| formula | space group | functional | linear specific heat coefficient at the r2SCAN level [mJ/(mol K²)] |
|---|---|---|---|
| LaNb₃Pb | P4/nmm, tetragonal | r2SCAN with the coupling to phonons | 21.97 |